Calculated properties

Compound; Space group; Case; Method; Remark; Result
Sc3RuCo2Sn3; P-62m; -; r2SCAN; -; "density of states within about 0.4 eV of the Fermi level 0.699 states/eV per atom; spin polarisation near the Fermi level -32.76 %; largest spin moment on one atom 1.229 μB"
Si5CGe4; I-4; -; RS-DDH; -; "calculated widest gap near the Fermi level 0.999 eV; calculated gap between filled and empty levels 0.999 eV"
CdHgOSe; Pca21; Au substituting for Hg, 1 in 8; optB88-vdW; doubtful: it includes the strain energy of another functional's geometry; substitution energy 1.0 eV
Nb16CuPt; Cmmm; -; LDA; -; calculated band gap 0.0 eV